Calculated properties

Compound & Case & Method & Remark & Initial-state O 1s binding energy relative to the average for oxygen in the defect-free film [eV] & ΔEB(O 1s, initial state) with respect to the same site in the defect-free cell [eV] \\
\hline
amorphous In-Ga mixed oxide with a molar In-to-Ga ratio of 1:1 & O atom (bonded to 1 In and 2 Ga; 3.57 Å from the defect) at an O vacancy holding two H (charge 0; as two H on metals; the missing O was bonded to 2 In and 1 Ga; nearest metals Ga at 1.7 Å, In at 2.2 Å, In at 2.2 Å, In at 3.6 Å and Ga at 3.7 Å) & r2SCAN & not checked against measurements; a learned potential made the glass; with the core hole its sign may differ & 0.01 & 0.05 \\
amorphous In-Ga-Zn oxide (In:Ga:Zn = 1:4:1) & O atom (bonded to 2 In and 2 Zn; 3.40 Å from the defect) at interstitial H (charge -1; as H on metal; nearest metals In at 1.8 Å, Ga at 2.2 Å, Ga at 2.5 Å, Ga at 2.7 Å and In at 2.8 Å) & r2SCAN & not checked against measurements; a learned potential made the glass; usually not the lowest form at this charge; includes a lasting rearrangement of the glass; without the cell's charged background, about 0.2 eV higher per unit of positive charge; with the core hole its sign may differ & -0.15 & -0.34 \\
amorphous InGaZnO_x (In/Ga/Zn molar ratio 3/1/2) & O atom (bonded to 3 In; 3.71 Å from the defect) at an O vacancy with one H 2.0 Å away (charge -1; as H on metal; the missing O was bonded to 3 In; the metals nearest to the vacant site are In at 1.7 Å, In at 1.7 Å, In at 2.2 Å, Ga at 3.6 Å and Ga at 3.6 Å) & r2SCAN & not checked against measurements; a learned potential made the glass; metals trap two of the electrons, and in HSE06 such forms are almost never as stable as charge +1; without the cell's charged background, about 0.2 eV higher per unit of positive charge; with the core hole its sign may differ & -0.40 & 0.03 \\
amorphous InGaZnO_x (In/Ga/Zn molar ratio 2/1/3) & O atom (bonded to 1 In, 1 Ga and 2 Zn; to 1 Ga and 2 Zn without the defect; 2.64 Å from the defect) at two interstitial H from a split H2 (charge 0; as one H on metal and a hydroxyl; the metals nearest to either H are Zn at 1.7 Å, Zn at 1.8 Å, Zn at 2.2 Å, In at 2.6 Å and In at 2.8 Å) & r2SCAN & not checked against measurements; a learned potential made the glass; with the core hole its sign may differ & -0.01 & -0.18 \\
amorphous InGaZnO_x (In/Ga/Zn molar ratio 3/1/1) & O atom (bonded to 4 Zn; 3.21 Å from the defect) at an O vacancy with one H 2.1 Å away (charge -1; as H on metal; the missing O was bonded to 1 In and 3 Zn; the metals nearest to the vacant site are Zn at 1.6 Å, Zn at 1.9 Å, In at 2.0 Å, Zn at 2.7 Å and Zn at 3.3 Å) & r2SCAN & not checked against measurements; a learned potential made the glass; it may ionize in a larger cell; metals trap two of the electrons, and in HSE06 such forms are almost never as stable as charge +1; without the cell's charged background, about 0.2 eV higher per unit of positive charge; with the core hole its sign may differ & 0.40 & 0.03 \\
amorphous InGaZnO_x (In/Ga/Zn molar ratio 4/2/3) & O atom (bonded to 1 Ga and 3 Zn; 2.64 Å from the defect) at an O vacancy with one H 3.7 Å away (charge -1; as H on metal; the missing O was bonded to 1 In, 1 Ga and 2 Zn; the metals nearest to the vacant site are Zn at 1.6 Å, In at 2.0 Å, In at 2.2 Å, Zn at 2.3 Å and Ga at 3.0 Å) & r2SCAN & not checked against measurements; a learned potential made the glass; it may ionize in a larger cell; metals trap two of the electrons, and in HSE06 such forms are almost never as stable as charge +1; without the cell's charged background, about 0.2 eV higher per unit of positive charge; with the core hole its sign may differ & 0.36 & -0.12 \\
InGaZnO4 (amorphous, quench rate = 3 K/ps) & O atom (bonded to 1 In and 2 Ga; 3.00 Å from the defect) at an O vacancy holding one H (charge -1; as H on metal; the missing O was bonded to 1 In, 1 Ga and 1 Zn; nearest metals Ga at 1.6 Å, In at 1.9 Å, Zn at 1.9 Å, Ga at 3.2 Å and In at 3.5 Å) & r2SCAN & not checked against measurements; a learned potential made the glass; metals trap two of the electrons, and in HSE06 such forms are almost never as stable as charge +1; includes a lasting rearrangement of the glass; without the cell's charged background, about 0.2 eV higher per unit of positive charge; with the core hole its sign may differ & -0.12 & 0.29 \\
amorphous In-Ga-Zn oxide (In:Ga:Zn = 5:1:6) & O atom (bonded to 2 In, 1 Ga and 1 Zn; 3.07 Å from the defect) at an O vacancy (charge 0; the missing O was bonded to 3 In; nearest metals In at 1.5 Å, In at 2.2 Å, In at 2.6 Å, In at 3.5 Å and Zn at 3.5 Å) & r2SCAN & not checked against measurements; a learned potential made the glass; includes a lasting rearrangement of the glass; with the core hole its sign may differ & 0.34 & -0.05 \\
amorphous Ga-Zn oxide (Ga:Zn = 1:5) & O atom (bonded to 1 Ga and 3 Zn; 3.87 Å from the defect) at an O vacancy with one H 2.8 Å away (charge -1; as H on metal; the missing O was bonded to 1 Ga and 2 Zn; the metals nearest to the vacant site are Zn at 1.5 Å, Ga at 1.6 Å, Zn at 1.9 Å, Zn at 3.2 Å and Zn at 3.5 Å) & r2SCAN & not checked against measurements; a learned potential made the glass; metals trap two of the electrons, and in HSE06 such forms are almost never as stable as charge +1; without the cell's charged background, about 0.2 eV higher per unit of positive charge; with the core hole its sign may differ & 0.38 & -0.06 \\
amorphous Ga-Zn mixed oxide with a molar Ga-to-Zn ratio of 5:1 & O atom (bonded to 3 Ga; 3.36 Å from the defect) at an O vacancy holding two H (charge 0; as two H on metals; the missing O was bonded to 3 Ga; nearest metals Ga at 1.7 Å, Ga at 1.9 Å, Ga at 2.3 Å, Ga at 3.3 Å and Ga at 3.4 Å) & r2SCAN & not checked against measurements; a learned potential made the glass; with the core hole its sign may differ & 0.28 & 0.00 \\
amorphous In-Ga-Zn oxide (In:Ga:Zn = 10:1:1) & O atom (bonded to 3 In; 2.89 Å from the defect) at an O vacancy (charge +2; the missing O was bonded to 2 In and 1 Zn; nearest metals Zn at 1.9 Å, In at 2.2 Å, In at 2.3 Å, In at 3.2 Å and In at 3.5 Å) & r2SCAN & not checked against measurements; a learned potential made the glass; without the cell's charged background, about 0.2 eV higher per unit of positive charge; with the core hole its sign may differ & 0.07 & 0.38 \\
amorphous In-Ga mixed oxide with a molar In-to-Ga ratio of 1:2 & O atom (bonded to 3 Ga; 2.48 Å from the defect) at interstitial H (charge -1; as H on metal; nearest metals Ga at 1.6 Å, Ga at 2.0 Å, Ga at 2.9 Å, Ga at 3.0 Å and In at 3.1 Å) & r2SCAN & not checked against measurements; a learned potential made the glass; usually not the lowest form at this charge; without the cell's charged background, about 0.2 eV higher per unit of positive charge; with the core hole its sign may differ & 0.19 & -0.07 \\
amorphous Ga-Zn mixed oxide with a molar Ga-to-Zn ratio of 1:2 & O atom (bonded to 1 Ga and 3 Zn; 3.24 Å from the defect) at an O vacancy (charge 0; the missing O was bonded to 2 Ga and 2 Zn; nearest metals Ga at 1.5 Å, Zn at 1.5 Å, Ga at 1.9 Å, Zn at 2.9 Å and Ga at 3.5 Å) & r2SCAN & not checked against measurements; a learned potential made the glass; with the core hole its sign may differ & -0.01 & 0.02 \\
amorphous In-Zn oxide (In:Zn = 2:1) & O atom (bonded to 3 In and 1 Zn; 2.73 Å from the defect) at an O vacancy holding one H (charge -1; as H on metal; the missing O was bonded to 3 In; nearest metals In at 1.9 Å, In at 2.0 Å, In at 2.7 Å, Zn at 3.0 Å and Zn at 3.1 Å) & r2SCAN & not checked against measurements; a learned potential made the glass; it may ionize in a larger cell; metals trap two of the electrons, and in HSE06 such forms are almost never as stable as charge +1; without the cell's charged background, about 0.2 eV higher per unit of positive charge; with the core hole its sign may differ & -0.23 & 0.05 \\
amorphous InGaZnO_x (In/Ga/Zn molar ratio 1/1/2) & O atom (bonded to 1 In, 1 Ga and 1 Zn; 2.78 Å from the defect) at an O vacancy holding one H (charge +1; as H on metal; the missing O was bonded to 1 In, 1 Ga and 2 Zn; nearest metals Ga at 1.8 Å, Zn at 2.2 Å, In at 2.5 Å, Zn at 2.9 Å and Ga at 3.2 Å) & r2SCAN & not checked against measurements; a learned potential made the glass; without the cell's charged background, about 0.2 eV higher per unit of positive charge; with the core hole its sign may differ & 0.01 & 0.11 \\
amorphous InGaZnO_x (In/Ga/Zn molar ratio 1/3/6) & O atom (bonded to 1 Ga and 2 Zn; 2.90 Å from the defect) at interstitial H (charge +1; as a hydroxyl; nearest metals Zn at 2.3 Å, Ga at 2.5 Å, Ga at 2.6 Å, Zn at 2.7 Å and Ga at 3.1 Å) & r2SCAN & not checked against measurements; a learned potential made the glass; without the cell's charged background, about 0.2 eV higher per unit of positive charge; with the core hole its sign may differ & 0.04 & 0.36 \\
amorphous In-Zn mixed oxide with a molar In-to-Zn ratio of 1:3 & O atom (bonded to 2 In and 2 Zn; 2.56 Å from the defect) at two interstitial H from a split H2 (charge 0; as one H on metal and a hydroxyl; the metals nearest to either H are Zn at 1.6 Å, Zn at 1.7 Å, Zn at 2.5 Å, Zn at 2.5 Å and In at 2.7 Å) & r2SCAN & not checked against measurements; a learned potential made the glass; includes a lasting rearrangement of the glass; with the core hole its sign may differ & -0.10 & -0.28 \\
amorphous In-Ga-Zn oxide (In:Ga:Zn = 1:2:1) & O atom (bonded to 3 Ga; 2.81 Å from the defect) at an O vacancy holding one H (charge +1; as H on metal; the missing O was bonded to 1 In and 2 Ga; nearest metals Ga at 1.8 Å, Ga at 2.2 Å, In at 3.3 Å, In at 3.4 Å and Ga at 3.5 Å) & r2SCAN & not checked against measurements; a learned potential made the glass; without the cell's charged background, about 0.2 eV higher per unit of positive charge; with the core hole its sign may differ & 0.29 & 0.34 \\
amorphous In-Ga-Zn oxide (In:Ga:Zn = 2:1:2) & O atom (bonded to 1 Ga and 3 Zn; 3.04 Å from the defect) at an O vacancy holding two H (charge 0; as two H on metals; the missing O was bonded to 1 In, 1 Ga and 1 Zn; nearest metals Ga at 1.7 Å, Zn at 2.1 Å, In at 2.2 Å, Zn at 3.4 Å and Ga at 3.5 Å) & r2SCAN & not checked against measurements; a learned potential made the glass; with the core hole its sign may differ & 0.61 & 0.10 \\
amorphous In-Ga mixed oxide with a molar In-to-Ga ratio of 2:1 & O atom (bonded to 3 In; 3.38 Å from the defect) at interstitial H (charge -1; as H on metal; nearest metals Ga at 1.6 Å, In at 2.3 Å, In at 2.9 Å, In at 3.5 Å and In at 3.6 Å) & r2SCAN & not checked against measurements; a learned potential made the glass; usually not the lowest form at this charge; includes a lasting rearrangement of the glass; without the cell's charged background, about 0.2 eV higher per unit of positive charge; with the core hole its sign may differ & -0.23 & -0.13 \\
amorphous Ga-Zn mixed oxide with a molar Ga-to-Zn ratio of 2:1 & O atom (bonded to 2 Ga and 1 Zn; 3.59 Å from the defect) at an O vacancy (charge 0; the missing O was bonded to 2 Ga and 1 Zn; nearest metals Ga at 1.6 Å, Zn at 1.8 Å, Ga at 2.3 Å, Ga at 2.5 Å and Zn at 3.4 Å) & r2SCAN & not checked against measurements; a learned potential made the glass; with the core hole its sign may differ & 0.01 & 0.28 \\
amorphous In-Ga mixed oxide with a molar In-to-Ga ratio of 3:1 & O atom (bonded to 3 In and 1 Ga; 3.79 Å from the defect) at interstitial H (charge -1; as H on metal; nearest metals Ga at 1.6 Å, In at 2.3 Å, In at 3.0 Å, Ga at 3.4 Å and In at 3.5 Å) & r2SCAN & not checked against measurements; a learned potential made the glass; usually not the lowest form at this charge; includes a lasting rearrangement of the glass; without the cell's charged background, about 0.2 eV higher per unit of positive charge; with the core hole its sign may differ & 0.40 & 0.04 \\
amorphous In-Ga-Zn oxide (In:Ga:Zn = 5:1:3) & O atom (bonded to 2 In, 1 Ga and 1 Zn; to 1 In, 1 Ga and 1 Zn without the defect; 2.19 Å from the defect) at an O vacancy (charge +2; the missing O was bonded to 2 In and 2 Zn; nearest metals In at 2.3 Å, In at 2.5 Å, Zn at 2.5 Å, Zn at 2.7 Å and Zn at 2.8 Å) & r2SCAN & not checked against measurements; a learned potential made the glass; includes a lasting rearrangement of the glass; without the cell's charged background, about 0.2 eV higher per unit of positive charge; with the core hole its sign may differ & 0.24 & 0.68 \\
amorphous In-Zn mixed oxide with a molar In-to-Zn ratio of 5:1 & O atom (bonded to 3 In and 1 Zn; 3.72 Å from the defect) at an O vacancy with one H 2.8 Å away (charge -1; as H on metal; the missing O was bonded to 3 In; the metals nearest to the vacant site are In at 1.5 Å, In at 1.9 Å, In at 2.3 Å, In at 2.8 Å and In at 3.4 Å) & r2SCAN & not checked against measurements; a learned potential made the glass; metals trap two of the electrons, and in HSE06 such forms are almost never as stable as charge +1; without the cell's charged background, about 0.2 eV higher per unit of positive charge; with the core hole its sign may differ & -0.10 & 0.18 \\
amorphous Ga-Zn mixed oxide with a molar Ga-to-Zn ratio of 1:1 & O atom (bonded to 2 Ga and 1 Zn; 2.91 Å from the defect) at an O vacancy (charge 0; the missing O was bonded to 2 Ga and 1 Zn; nearest metals Zn at 1.5 Å, Ga at 1.6 Å, Ga at 2.5 Å, Zn at 3.0 Å and Ga at 3.3 Å) & r2SCAN & not checked against measurements; a learned potential made the glass; with the core hole its sign may differ & -0.14 & -0.36 \\
amorphous In-Ga-Zn oxide (In:Ga:Zn = 1:1:4) & O atom (bonded to 2 Ga and 1 Zn; 2.82 Å from the defect) at an O vacancy holding one H (charge -1; as H on metal; the missing O was bonded to 1 In, 1 Ga and 2 Zn; nearest metals Ga at 1.9 Å, Zn at 2.1 Å, In at 2.4 Å, Zn at 2.6 Å and In at 3.3 Å) & r2SCAN & not checked against measurements; a learned potential made the glass; it may ionize in a larger cell; metals trap two of the electrons, and in HSE06 such forms are almost never as stable as charge +1; without the cell's charged background, about 0.2 eV higher per unit of positive charge; with the core hole its sign may differ & -0.19 & -0.01 \\
amorphous In-Ga mixed oxide with a molar In-to-Ga ratio of 1:5 & O atom (bonded to 4 Ga; 3.15 Å from the defect) at an O vacancy (charge +2; the missing O was bonded to 3 Ga; nearest metals Ga at 1.8 Å, Ga at 2.0 Å, Ga at 2.3 Å, Ga at 2.5 Å and Ga at 3.2 Å) & r2SCAN & not checked against measurements; a learned potential made the glass; includes a lasting rearrangement of the glass; without the cell's charged background, about 0.2 eV higher per unit of positive charge; with the core hole its sign may differ & 0.73 & -0.16 \\
amorphous In-Zn mixed oxide with a molar In-to-Zn ratio of 1:1 & O atom (bonded to 3 In and 1 Zn; 2.71 Å from the defect) at an O vacancy holding two H (charge +2; as one H on metal and a hydroxyl; the missing O was bonded to 2 In and 2 Zn; nearest metals Zn at 1.9 Å, In at 2.1 Å, Zn at 2.6 Å, In at 3.0 Å and In at 3.6 Å) & r2SCAN & not checked against measurements; a learned potential made the glass; without the cell's charged background, about 0.2 eV higher per unit of positive charge; with the core hole its sign may differ & 0.37 & 0.18 \\
amorphous InGaZnO_x (In/Ga/Zn molar ratio 2/3/1) & O atom (bonded to 2 In and 1 Ga; 2.82 Å from the defect) at an O vacancy (charge 0; the missing O was bonded to 1 In and 2 Ga; nearest metals Ga at 1.6 Å, In at 1.7 Å, Ga at 2.2 Å, Zn at 2.9 Å and In at 3.1 Å) & r2SCAN & not checked against measurements; a learned potential made the glass; with the core hole its sign may differ & 0.49 & 0.25 \\
amorphous In-Zn mixed oxide with a molar In-to-Zn ratio of 1:2 & O atom (bonded to 1 In and 3 Zn; 3.76 Å from the defect) at an O vacancy (charge 0; the missing O was bonded to 1 In and 3 Zn; nearest metals Zn at 1.7 Å, Zn at 1.8 Å, In at 2.2 Å, Zn at 2.7 Å and In at 3.0 Å) & r2SCAN & not checked against measurements; a learned potential made the glass; it may ionize in a larger cell; includes a lasting rearrangement of the glass; with the core hole its sign may differ & 0.20 & -0.01 \\
amorphous InGaZnO_x (In/Ga/Zn molar ratio 4/1/1) & O atom (bonded to 2 In and 1 Zn; 3.14 Å from the defect) at an O vacancy holding two H (charge 0; as two H on metals; the missing O was bonded to 3 In and 1 Zn; nearest metals In at 2.2 Å, Zn at 2.2 Å, In at 2.3 Å, In at 2.5 Å and Ga at 3.2 Å) & r2SCAN & not checked against measurements; a learned potential made the glass; with the core hole its sign may differ & -0.64 & 0.12 \\
amorphous In-Zn mixed oxide with a molar In-to-Zn ratio of 1:5 & O atom (bonded to 4 Zn; 3.16 Å from the defect) at an O vacancy (charge +2; the missing O was bonded to 1 In and 3 Zn; nearest metals Zn at 1.7 Å, Zn at 1.9 Å, Zn at 2.5 Å, In at 2.7 Å and Zn at 3.3 Å) & r2SCAN & not checked against measurements; a learned potential made the glass; includes a lasting rearrangement of the glass; without the cell's charged background, about 0.2 eV higher per unit of positive charge; with the core hole its sign may differ & 0.19 & 0.15 \\